Computed values

formula & symmetry & system & method & energy of substitution [eV] \\
\hline
CuF$_6$Pb & P$\bar{1}$ & $\mathrm{Al_{Cu}}$ defect, substituted fraction x = 1/4 & r²SCAN+rVV10 & -7.82 \\